DFT results

Task: estimate the r2SCAN-D4//rev-vdW-DF2 result for W(C$_{2}$HF$_{6}$P)(CO)$_{5}$ in the solid state (where C$_{2}$HF$_{6}$P has the SMILES string FC(F)(F)PC(F)(F)F) (P-1 molecular crystal with 2 formula units in the primitive unit cell) (remark: the same calculation in rev-vdW-DF2 missed its lab check on differences between like compounds).
Answer: sublimation energy excluding zero-point and thermal contributions 89.3 kJ/mol, molar enthalpy of sublimation at T = 298 K 83.7 kJ/mol and D4 term of the sublimation energy excluding zero-point and thermal effects 53.3 kJ/mol

Q: What does PBE0-D3(BJ)//ωB97X-D3(BJ) give for gaseous Mo(CO)(N2) (name: carbonyl(dinitrogen)molybdenum) (remark: a ground state's spin is unsure)?
A: The vertical ionization energy is 6.76 eV.

Task: estimate the PBE0-D3(BJ) on r2SCAN+rVV10 geometries result for the reaction Ta-O + NH3 → Ta-NH2 + H-O of one molecule with one Ta-O bond in amorphous phase of Ta$_{2}$O$_{5}$ (single typical site: bond length 2.07 Å, Ta under attack with 6 O neighbors, departing O with 3 Ta neighbors and angles to the bond of 106° and 106°) (remark: barely checked against measurements; a learned potential made the glass; other bonds change too; probably about 0.2 eV too low, to judge by coupled cluster on molecules; the search is unsure in glasses with a metal; includes the molecule's move from another atom, where it may react more easily; the attacked bond doesn't fully break; a higher saddle may lie on the way).
Answer: E$_{TS}$ − E(lowest state of the molecule beside the bond) 1.22 eV

Q: What does scalar-relativistic r2SCAN give for the Li–Ag pair (neutral atoms, isolated) (lowest electronic state found, interaction energy divided by the bare nuclear Coulomb repulsion) (remark: not checked against measurements)?
A: The Coulomb screening function at an internuclear distance of 1.4 Å is 0.00265, the Coulomb screening function at an internuclear distance of 1.5 Å is 0.00150, the Coulomb screening function at an internuclear distance of 1.6 Å is 0.000603, the Coulomb screening function at an internuclear distance of 1.8 Å is -0.000653 and the Coulomb screening function at an internuclear distance of 2 Å is -0.00143.

Task: estimate the r2SCAN ΔSCF on r2SCAN+rVV10 geometries result for a Hf atom (in C6H18HfN3; bonded to 3 N, and to 3 Ru of the surface) of the adsorbed product of the step Hf(NMe2)4 → Hf(NMe2)3* + NMe2* on pristine ruthenium (0001) substrate (adsorbate coverage of 0.99 per nm²) (remark: its lab check passed, but had no case like this; its calibration, in a metal, may not carry over; the product may have lower forms; less sure for a transition metal in a compound).
Answer: Hf 4f7/2 binding energy (referenced to the Fermi level, calibrated to one measured line) 14.88 eV

Q: What does r2SCAN+rVV10 give for a B atom (in BCl2; bonded to 2 Cl, and to C of the surface) of reacted BCl3 (split into CH3BCl2 (with CH3 from the slab, with no bond to the surface) and Cl (on Si)) on α-cristobalite SiO2(101) with 2.4 OSiMe3 and 2.4 OH per nm² (coverage 0.61 per nm²) (remark: one of several forms of this termination; other products may be lower)?
A: The B-Cl bond distance is 1.76 Å, the adsorbate–surface B–C bond length is 1.55 Å and the perpendicular height above the outermost heavy atom of the adsorbate-free substrate is 0.4 Å.

Q: What does LC-ωPBE-D3(BJ)/SMD//B3LYP-D4 give for the aqueous cleavage of the Si-Si bond of SiH(OSiH3)(SiH3)-SiH3 (a cluster model of silicon's native oxide) by HF (associative attack at 1 molar etchant, with 3 more water molecules included explicitly) (remark: this method missed its lab check; the change with temperature is unreliable)?
A: The log10 of the reaction rate per bond in 1/s from the Eyring equation at 80 °C with 1 M etchant is -3.4.

Q: What does B3LYP-D4/C-PCM with no outer waters give for the monocation [Au(C$_{2}$H$_{7}$NO)(H$_{2}$O)]⁺ in water solution (linear, singlet, ligand bound by 1 amine N, protonated at alcohol O; ligand, in any protonation state: ethanolamine)?
A: The length of the O–H bond to the most positive H atom is 0.974 Å, the zero-point energy (ZPE) is 331.2 kJ/mol and the CN_Au is 2.

Task: estimate the r2SCAN+rVV10 result for the point defect La$_\text{In}$ in ordered In$_{0.75}$Al$_{0.25}$As (P-43m) (ordered alloy).
Answer: nearest-neighbor La-As distance (charge state 0) 2.88 Å and off-center distance of the La dopant, charge state 0 0.08 Å

Task: estimate the HSE06 on r2SCAN geometries result for an In atom (bonded to 6 O; 2.72 Å from the defect) at interstitial H (charge +1; as a hydroxyl; nearest metals Ga at 2.4 Å, Zn at 2.7 Å, In at 2.7 Å, Ga at 2.8 Å and In at 3.0 Å) in amorphous In-Ga-Zn oxide (In:Ga:Zn = 1:2:1) (remark: such values missed their lab check, which had only other elements; a learned potential made the glass).
Answer: ¹¹⁵In NQCC (C_Q) 246 MHz

Q: What does PBEsol on rescaled r2SCAN geometries (VASP) give for Ta on Sc's site at the coherent twin boundary on (111) in Al3Sc (Pm-3m) (a mirror twin) (remark: not checked against measurements; the reference site may not be converged)?
A: The segregation energy at the site closest to the fault plane (negative = bound) is 0.085 eV and the minimum segregation energy among sites near the fault, negative if attractive is 0.004 eV.

Q: What does DD-r2SCAN give for the point defect H$_\text{i}$ in β-Si$_{3}$N$_{4}$ (N↑ − N↓ equivalent to 0 μB at q = +1 and 1 μB at q = 0, higher-lying local minimum at q = +1) (remark: a lower electronic state was found; one charge is never the lowest (negative U); one vibration describes it poorly; such barriers missed their lab check, and real ones can be far lower)?
A: The classical h⁺ capture barrier (CCD curve crossing, q$_{initial}$ = 0) is 0.09 eV.

Task: estimate the harmonic transition-state theory on RPBE//rev-vdW-DF2 result for the dissociation of adsorbed HCOOH into adsorbed HCOO and H on CH$_{3}$C-precovered Rh(111) (4.0 CH$_{3}$C per nm²) (slab area 1.01 × 10⁻¹⁴ cm² per cell) (remark: any barrier to entering the layer is left out).
Answer: log10 of the reactive sticking coefficient at 300 °C, neglecting site blocking by the layer -5.6

Task: estimate the PBE0-D3(BJ) result for the gas-phase reaction Mo(iPr-amd)3 + NH3 → Mo(NH2)(iPr-amd)2 + HiPr-amd (iPr-amd: N,N'-diisopropylacetamidinato) (remark: not checked against measurements; the saddle lies below the separated products; the barrier from the reactants' complex may be much higher).
Answer: apparent enthalpy barrier of the single step at 298 K, relative to infinitely separated reactants 9.7 kJ/mol and single-step activation entropy from isolated reactants at T = 298 K, p = 1 bar -177 J/(mol K)

Task: estimate the r2SCAN result for an O atom (bonded to 2 In and 2 Ga; 3.18 Å from the defect) at interstitial H (charge -1; as a hydroxyl; nearest metals Zn at 2.4 Å, Ga at 2.5 Å, Ga at 2.6 Å, In at 2.8 Å and Ga at 2.8 Å) in amorphous phase of In-Ga-Zn-O with 2:1:2 cation stoichiometry (remark: such values missed their lab check; a learned potential made the glass; the structure isn't a minimum in HSE06; it may ionize in a larger cell; metals trap two of the electrons, and in HSE06 such forms are almost never as stable as charge +1; includes a lasting rearrangement of the glass).
Answer: ¹⁷O quadrupole coupling C_Q (eQV_zz/h) -2.32 MHz and electric-field-gradient (EFG) asymmetry η 0.79

Q: What does RPBE//rev-vdW-DF2 give for the reaction SiFI* → SiI* + F* on Si-terminated hexagonal MoSi2(10-11) (remark: the surface itself rearranges)?
A: The activation barrier relative to the adsorbed reactant is 0.41 eV.

Q: What does r2SCAN+rVV10 give for the etch reaction ZrF4(s) + 3 HCOOH(g) → ZrF(HCOO)3(g) + 3 HF(g) of bulk solid phase of ZrF$_{4}$ (C2/c)?
A: The overall reaction energy per atom removed is 3.09 eV.

Task: estimate the HSE06 on r2SCAN geometries result for an O atom (bonded to 1 In and 2 Zn; 3.22 Å from the defect) at an O vacancy (charge 0; the missing O was bonded to 2 In and 1 Zn; nearest metals In at 1.7 Å, Zn at 2.0 Å, In at 2.2 Å, In at 3.1 Å and Zn at 3.8 Å) in amorphous In-Zn-O with In:Zn = 1:1 (remark: such values missed their lab check; a learned potential made the glass).
Answer: ¹⁷O quadrupole coupling C_Q (eQV_zz/h) 4.54 MHz

Task: estimate the PBEsol result for polar orthorhombic (Pca21) ZrO$_{2}$ with Sc on 6.25% of the cation sites and compensating vacancies on 1.56% of the O sites ((001) film, in-plane biaxial strain -1%, a single quasi-random Zr$_{30}$Sc$_{2}$O$_{63}$ configuration, best (lowest) unconstrained path found for reversing P in 32 f.u.) (remark: not checked against measurements; the path passes a structure below both polar states).
Answer: switching barrier E$_{b}$ 26.4 meV per formula unit

Q: What does optB88-vdW//rev-vdW-DF2 give for CFO* on Co(0001) (remark: the same calculation in rev-vdW-DF2 missed its lab check)?
A: The formation energy relative to H$_{2}$O(g), CH$_{4}$(g), HF(g) and H$_{2}$(g) is 1.69 eV.

Task: estimate the r2SCAN on HSE06 geometries result for the point defect Mg$_\text{Si}$ in Si (charge +1, spin 3/2, about Td symmetry, nucleus: Si with 4 Si at 2.33 to 2.36 Å, 3.9 Å from the atom with the most spin, mean of 12 alike) (remark: a mean over unlike nuclei or directions; the isotropic part lacks core polarization).
Answer: ²⁹Si a$_{iso}$ -0.19 MHz and silicon-29 dipolar hyperfine coupling constant (A∥ − A$_{iso}$)/2 -1.11 MHz

Task: estimate the r2SCAN+rVV10 result for wurtzite-type GaN with magnesium substituted on 25% and titanium on 25% of the cation sites (stress-free, single Ga$_{24}$Mg$_{12}$Ti$_{12}$N$_{48}$ special quasirandom structure, lowest-barrier path found without constraints for polarization reversal in 48 formula units) (remark: not checked against measurements).
Answer: switching barrier E$_{b}$ 84.4 meV per formula unit

Task: estimate the r2SCAN result for an O atom (bonded to 1 In, 2 Ga and 1 Zn; to 1 In and 2 Ga without the defect; 3.10 Å from the defect) at an O vacancy holding one H (charge -1; as H on metal; the missing O was bonded to 1 In and 2 Ga; nearest metals Ga at 1.5 Å, Zn at 1.6 Å, Zn at 2.3 Å, Ga at 2.5 Å and Ga at 3.0 Å) in InGaZnO$_{4}$ (amorphous) (remark: such values missed their lab check; a learned potential made the glass; metals trap two of the electrons, and in HSE06 such forms are almost never as stable as charge +1).
Answer: ¹⁷O quadrupole coupling C_Q (eQV_zz/h) 3.35 MHz and electric-field-gradient (EFG) asymmetry η 0.43

Task: estimate the r2SCAN result for an O atom (neighbours Zn at 2.07 Å (which has 4 O), In at 2.15 Å (5 O), In at 2.20 Å (5 O), In at 2.25 Å (5 O); 3.34 Å from the defect) at an O vacancy (charge +2; the missing O was bonded to 3 In and 1 Zn; nearest metals Zn at 1.9 Å, In at 1.9 Å, In at 2.6 Å, In at 2.9 Å and In at 3.0 Å) in amorphous phase of In-Ga-Zn-O with 3:1:2 cation stoichiometry (remark: such values missed their lab check; a learned potential made the glass).
Answer: ¹⁷O quadrupole coupling C_Q (eQV_zz/h) 2.26 MHz and electric-field-gradient (EFG) asymmetry η 0.30